Compound; Space group; Case; Method; V/N [Å³/atom]
AuGeAs₂; C2/m; at 20 GPa; HSE06 hybrid DFT; 16.8
SiTeS₄; P2/m; -; HSE06+D3(BJ); 20.2